DFT results

reaction Mo(CH2CHCH2)Cp(CO)2* → Mo(CH2CHCH2)Cp(CO)* + CO* on Mo(321); harmonic transition-state theory on RPBE//rev-vdW-DF2 (remark: an adsorbate's ring lies on the surface, and has nearly left its metal); log10(k_1/s⁻¹), forward step, T = 200 °C 9.6; log10(k_1/s⁻¹), forward step, T = 300 °C 10.3; log10(k_1/s⁻¹), forward step, T = 400 °C 10.8; 300 °C reverse rate constant per site at unit coverages, log10(k/s⁻¹) -0.4
transfer of one oxygen atom from N2O* to the surface, leaving N2*, on Ir(111) initially covered with 1.9 Cp rings/nm², cell cross-section 1.61 nm^2; harmonic transition-state theory on rev-vdW-DF2 (remark: this method missed its lab check on clean surfaces' barriers; the layer rearranges into a lower form than its reference; the layer has a lower arrangement that the search missed; counts from the reactant's rearranged layer; the top may be too high, as its layer is in a higher form than the reactant's); log10(k_1/s⁻¹), forward step, T = 200 °C 11.9; log10(k_1/s⁻¹), forward step, T = 300 °C 12.1; log10(k_1/s⁻¹), forward step, T = 400 °C 12.3
reaction Al(N(CH3)2)2(iPr-amd)* → Al(N(CH3)2)2* + iPr-amd* on Al/Cu-terminated θ-CuAl2(101), iPr-amd: N,N'-diisopropylacetamidinate; harmonic transition-state theory on optB88-vdW//rev-vdW-DF2 (remark: the same calculation in rev-vdW-DF2 missed its lab check on barriers; the surface itself rearranges; DFT didn't follow the whole path); log10(k_1/s⁻¹), forward step, T = 200 °C -1.3; log10(k_1/s⁻¹), forward step, T = 300 °C 1.1; log10(k_1/s⁻¹), forward step, T = 400 °C 2.7; 300 °C reverse rate constant per site at unit coverages, log10(k/s⁻¹) 1.5; base-10 logarithm of the reactive sticking coefficient at 300 °C -3.4
reaction Rh(hfac)(CO)2* → Rh(hfac)(CO)* + CO* on Rh(111) precovered with 7.6 O per nm², 1.57 nm² cell, hfac: hexafluoroacetylacetonate; harmonic transition-state theory on r²SCAN+rVV10//rev-vdW-DF2 (remark: the same calculation in rev-vdW-DF2 missed its lab check on clean surfaces' barriers; the layer rearranges into a higher form than its reference, and a lower one may exist; the layer has a lower arrangement that the search missed; the search may have missed a lower arrangement of the layer; the slab's lower magnetic state isn't used; may be too fast, as any rise to the separated fragments isn't counted); log10(k_1/s⁻¹), forward step, T = 200 °C 8.4; log10(k_1/s⁻¹), forward step, T = 300 °C 9.2; log10(k_1/s⁻¹), forward step, T = 400 °C 9.8
the reaction TiCpCl3* → Ti(cyclo[CCHCHCHCH])Cl3* + H* on Si-terminated C54-TiSi2(111) precovered with 3.7 N(CH3)2 per nm², 1.36 nm² cell; harmonic transition-state theory on rev-vdW-DF2 (remark: this method missed its lab check on clean surfaces' barriers; the layer rearranges into a higher form than its reference, and a lower one may exist; may be too fast, as any rise to the separated fragments isn't counted); log10(k_1/s⁻¹), forward step, T = 200 °C -8.0; log10(k_1/s⁻¹), forward step, T = 300 °C -4.5; log10(k_1/s⁻¹), forward step, T = 400 °C -2.1; log10 γ (reaction probability per gas-phase collision with the surface, no blocking by the layer, 300 °C) -16.0
the reaction WH2(cyclo[CCHCHCHCH])(Cp)* → WH2(Cp)* + cyclo[CCHCHCHCH]* on W(110); harmonic transition-state theory on optB88-vdW//rev-vdW-DF2 (remark: the same calculation in rev-vdW-DF2 missed its lab check on barriers; an adsorbate's ring lies on the surface, and has nearly left its metal); log10(k_1/s⁻¹), forward step, T = 200 °C 1.9; log10(k_1/s⁻¹), forward step, T = 300 °C 4.0; log10(k_1/s⁻¹), forward step, T = 400 °C 5.4
bond scission of adsorbed CNH that gives CN* and H* on platinum (111); harmonic transition-state theory on r²SCAN+rVV10//rev-vdW-DF2 (remark: the same calculation in rev-vdW-DF2 missed its lab check on barriers); log10(k_1/s⁻¹), forward step, T = 200 °C 2.9; log10(k_1/s⁻¹), forward step, T = 300 °C 4.5; log10(k_1/s⁻¹), forward step, T = 400 °C 5.7; 300 °C reverse rate constant per site at unit coverages, log10(k/s⁻¹) 6.9
ligand dissociation over Al-terminated NiAl(100) (*Ni(CH3NC(CH3)NCH2) → *Ni + *CH3NC(CH3)NCH2); harmonic transition-state theory on optB88-vdW//rev-vdW-DF2 (remark: the same calculation in rev-vdW-DF2 missed its lab check on barriers; the saddle has no imaginary mode on a rigid slab; an earlier saddle may be higher); log10(k_1/s⁻¹), forward step, T = 200 °C 4.6; log10(k_1/s⁻¹), forward step, T = 300 °C 6.0; log10(k_1/s⁻¹), forward step, T = 400 °C 7.0; 300 °C reverse rate constant per site at unit coverages, log10(k/s⁻¹) 3.2
the reaction H2O* + O* → 2 OH* on Ru/Si-terminated CsCl-type RuSi(110) precovered with 14.4 Si per nm², 0.97 nm² cell; harmonic transition-state theory on r²SCAN+rVV10//rev-vdW-DF2 (remark: the same calculation in rev-vdW-DF2 missed its lab check on clean surfaces' barriers; the surface itself rearranges); 200 °C forward rate constant per site at unit coverages, log10(k/s⁻¹) 5.0; 300 °C forward rate constant per site at unit coverages, log10(k/s⁻¹) 5.7; 400 °C forward rate constant per site at unit coverages, log10(k/s⁻¹) 6.3
AlI3(ad) → AlI2(ad) + I(ad) on Al/Rh-terminated RhAl(110) precovered with 5.9 × 10¹⁴ Cl atoms/cm², cell cross-section 1.01 nm^2; harmonic transition-state theory on RPBE//rev-vdW-DF2 (remark: an adsorbate has partly split; a ligand has nearly left the adsorbed molecule; the saddle has no imaginary mode on a rigid slab; may be too fast, as any rise to the separated fragments isn't counted); log10(k_1/s⁻¹), forward step, T = 200 °C 8.4; log10(k_1/s⁻¹), forward step, T = 300 °C 9.1; log10(k_1/s⁻¹), forward step, T = 400 °C 9.6
reaction NiCp(NO)* → Ni(Cp)* + NO* on Ni/Si-terminated NiSi(111) precovered with 5.2 Cl per nm², cell cross-section 1.16 nm^2; harmonic transition-state theory on optB88-vdW//rev-vdW-DF2 (remark: the same calculation in rev-vdW-DF2 missed its lab check on clean surfaces' barriers; the layer rearranges into a higher form than its reference, and a lower one may exist; the search may have missed a lower arrangement of the layer; may be too fast, as any rise to the separated fragments isn't counted); log10(k_1/s⁻¹), forward step, T = 200 °C 6.6; log10(k_1/s⁻¹), forward step, T = 300 °C 7.7; log10(k_1/s⁻¹), forward step, T = 400 °C 8.4; log10 γ (reaction probability per gas-phase collision with the surface, no blocking by the layer, 300 °C) 0.0
the reaction AlHI* → AlH* + I* on Al/Cu-terminated η2-CuAl(001) (axes b < c < a); harmonic transition-state theory on RPBE//rev-vdW-DF2; log10(k_1/s⁻¹), forward step, T = 200 °C 9.1; log10(k_1/s⁻¹), forward step, T = 300 °C 9.7; log10(k_1/s⁻¹), forward step, T = 400 °C 10.1; 300 °C reverse rate constant per site at unit coverages, log10(k/s⁻¹) 8.1
CH3CH(CH3)OH* → CH3CH(CH3)O* + H* on Ru(0001) precovered with 5.9 CH3/nm², cell cross-section 1.02 nm^2; harmonic transition-state theory on r²SCAN+rVV10//rev-vdW-DF2 (remark: the same calculation in rev-vdW-DF2 missed its lab check on clean surfaces' barriers; may be too fast, as any rise to the separated fragments isn't counted); log10(k_1/s⁻¹), forward step, T = 200 °C 8.5; log10(k_1/s⁻¹), forward step, T = 300 °C 9.2; log10(k_1/s⁻¹), forward step, T = 400 °C 9.7
NH2(a) → NH(a) + H(a) on RuAl(110)-Al/Ru; harmonic transition-state theory on RPBE//rev-vdW-DF2; log10(k_1/s⁻¹), forward step, T = 200 °C 5.2; log10(k_1/s⁻¹), forward step, T = 300 °C 6.6; log10(k_1/s⁻¹), forward step, T = 400 °C 7.6; 300 °C reverse rate constant per site at unit coverages, log10(k/s⁻¹) 2.1
cleavage of chlorine from surface-bound MoOCl3, with MoOCl2 and Cl both staying adsorbed, on Mo5Si3(110) terminated by silicon; harmonic transition-state theory on optB88-vdW//rev-vdW-DF2 (remark: the same calculation in rev-vdW-DF2 missed its lab check on barriers; a bond is so stretched that an adsorbate may be little more than its pieces; the barrier may be too low, as DFT didn't follow the whole path); log10(k_1/s⁻¹), forward step, T = 200 °C 10.8; log10(k_1/s⁻¹), forward step, T = 300 °C 11.1; log10(k_1/s⁻¹), forward step, T = 400 °C 11.3
Ni(tmeda)Cl2* + AlH2* → Ni(tmeda)Cl* + AlH2Cl* on Al-terminated Ni2Al3(10-11), tmeda: tetramethylethylenediamine; harmonic transition-state theory on rev-vdW-DF2 (remark: this method missed its lab check on barriers; a lower path, on which other bonds change too, may exist); 200 °C forward rate constant per site at unit coverages, log10(k/s⁻¹) 6.5; 300 °C forward rate constant per site at unit coverages, log10(k/s⁻¹) 7.7; 400 °C forward rate constant per site at unit coverages, log10(k/s⁻¹) 8.5; 300 °C reverse rate constant per site at unit coverages, log10(k/s⁻¹) 3.2
scission of surface-bound CH3N(C)CHCNC into surface-bound CH3N(C)CHC and CN on Co(0001); harmonic transition-state theory on optB88-vdW//rev-vdW-DF2 (remark: the same calculation in rev-vdW-DF2 missed its lab check on barriers); log10(k_1/s⁻¹), forward step, T = 200 °C 8.1; log10(k_1/s⁻¹), forward step, T = 300 °C 9.1; log10(k_1/s⁻¹), forward step, T = 400 °C 9.7; 300 °C reverse rate constant per site at unit coverages, log10(k/s⁻¹) 4.9
the reaction SiH3Cl* → SiH2Cl* + H* on Si-terminated CoSi2(111) precovered with 3.4 (EtCp) per nm², 1.49 nm² cell; harmonic transition-state theory on r²SCAN+rVV10//rev-vdW-DF2 (remark: the same calculation in rev-vdW-DF2 missed its lab check on clean surfaces' barriers; the layer has a lower arrangement that the search missed; DFT didn't follow the whole path); log10(k_1/s⁻¹), forward step, T = 200 °C -1.6; log10(k_1/s⁻¹), forward step, T = 300 °C 0.6; log10(k_1/s⁻¹), forward step, T = 400 °C 2.1; log10 γ (reaction probability per gas-phase collision with the surface, no blocking by the layer, 300 °C) -12.2
decomposition of SiClF2* into SiF2* and Cl* over the Mo/Si-terminated (110) facet of MoSi2 in its tetragonal phase; harmonic transition-state theory on rev-vdW-DF2 (remark: this method missed its lab check on barriers); log10(k_1/s⁻¹), forward step, T = 200 °C 12.5; log10(k_1/s⁻¹), forward step, T = 300 °C 12.5; log10(k_1/s⁻¹), forward step, T = 400 °C 12.6; 300 °C reverse rate constant per site at unit coverages, log10(k/s⁻¹) 12.1
reaction Al(C2H5)3* → Al(C2H5)2* + C2H5* on Al-terminated γ-TiAl(110) precovered with 17.5 F per nm², cell cross-section 1.37 nm^2; harmonic transition-state theory on RPBE//rev-vdW-DF2 (remark: the surface itself rearranges; the layer has a lower arrangement that the search missed; the barrier may be too high, as the path starts above the reactants' lowest state; the search may have missed a lower arrangement of the layer; may include a further rebuilding of the surface; may be too fast, as any rise to the separated fragments isn't counted); log10(k_1/s⁻¹), forward step, T = 200 °C 2.0; log10(k_1/s⁻¹), forward step, T = 300 °C 3.8; log10(k_1/s⁻¹), forward step, T = 400 °C 5.0
reaction Hf(N(CH3)2)2Cp(NH)* → Hf(N(CH3)2)Cp(NH)* + N(CH3)2* on Hf/N-terminated HfN(100); harmonic transition-state theory on optB88-vdW//rev-vdW-DF2 (remark: the same calculation in rev-vdW-DF2 missed its lab check on barriers); log10(k_1/s⁻¹), forward step, T = 200 °C 8.7; log10(k_1/s⁻¹), forward step, T = 300 °C 9.5; log10(k_1/s⁻¹), forward step, T = 400 °C 10.1; 300 °C reverse rate constant per site at unit coverages, log10(k/s⁻¹) 4.7
reaction SiH3N(CH3)2* → N(CH3)2* + SiH3* on Ni-terminated δ-Ni2Si(100) (axes b < a < c) precovered with 5.7 CO per nm², cell cross-section 1.05 nm^2; harmonic transition-state theory on rev-vdW-DF2 (remark: this method missed its lab check on clean surfaces' barriers; the layer rearranges into a higher form than its reference, and a lower one may exist; an adsorbed state may be short-lived; it may split as it lands; only an estimate, as no saddle converged; may be too fast, as any rise to the separated fragments isn't counted); log10(k_1/s⁻¹), forward step, T = 200 °C 2.9; log10(k_1/s⁻¹), forward step, T = 300 °C 4.5; log10(k_1/s⁻¹), forward step, T = 400 °C 5.6
reaction PtCl2(CO)2* + Si* → PtCl(CO)2* + SiCl* on Si-terminated PtSi(011) (axes b < a < c) precovered with 15.8 Si per nm², cell cross-section 1.58 nm^2; harmonic transition-state theory on optB88-vdW//rev-vdW-DF2 (remark: the same calculation in rev-vdW-DF2 missed its lab check on clean surfaces' barriers; the surface itself rearranges; an adsorbed state may be short-lived; the search may have missed a lower arrangement of the layer; a lower path, on which other bonds change too, may exist; the barrier may be too low, as DFT didn't follow the whole path; DFT didn't follow the whole path; may be too fast, as any rise to the separated fragments isn't counted; further bonds break past the saddle); 200 °C forward rate constant per site at unit coverages, log10(k/s⁻¹) 2.4; 300 °C forward rate constant per site at unit coverages, log10(k/s⁻¹) 4.3; 400 °C forward rate constant per site at unit coverages, log10(k/s⁻¹) 5.6
Co(CO)3(NO)* ⟶ Co(CO)3* + NO* on Co/Si-terminated CoSi(100) with a CH3 areal density of 5.1 per nm², cell cross-section 1.17 nm^2; harmonic transition-state theory on r²SCAN+rVV10//rev-vdW-DF2 (remark: the same calculation in rev-vdW-DF2 missed its lab check on clean surfaces' barriers; the surface itself rearranges; the layer rearranges into a higher form than its reference, and a lower one may exist; an adsorbed state may be short-lived; the barrier may be too high, as the path starts above the reactants' lowest state; the saddle has no imaginary mode on a rigid slab; the slab's lower magnetic state isn't used; may be too fast, as any rise to the separated fragments isn't counted; further bonds break past the saddle); log10(k_1/s⁻¹), forward step, T = 200 °C 4.6; log10(k_1/s⁻¹), forward step, T = 300 °C 6.0; log10(k_1/s⁻¹), forward step, T = 400 °C 6.9